Computed values

alpha-alumina (R-3c), complex of a N atom occupying an O lattice site and a C atom occupying an O lattice site (NO–CO), ground-state structure at each charge state q | DD-r²SCAN (remark: the spin is unsure; the supercell may bias an open shell's anisotropy; not checked against measurements) | lowest principal value of the defect elastic dipole, q = +1, Fermi energy at the valence-band maximum (expansion positive) 3.3 eV | second-largest principal value of the elastic dipole tensor Pij at q = +1 with the Fermi level at the valence band edge (positive sign for expansion) 13.5 eV | largest principal value of the elastic dipole tensor in charge state +1 with the Fermi level at the VBM (positive for lattice expansion) 19.1 eV
monoclinic hafnium oxide (P2₁/c), complex of a missing O atom and a Nb atom occupying a Hf lattice site (VO–NbHf), ground-state structure at each charge state q | DD-r²SCAN (remark: the supercell may bias an open shell's anisotropy; not checked against measurements) | lowest principal value of the defect elastic dipole, q = -1, Fermi energy at the valence-band maximum (expansion positive) -1.5 eV | second-largest principal value of the elastic dipole tensor Pij at q = -1 with the Fermi level at the valence band edge (positive sign for expansion) -0.5 eV | largest principal value of the elastic dipole tensor in charge state -1 with the Fermi level at the VBM (positive for lattice expansion) 4.7 eV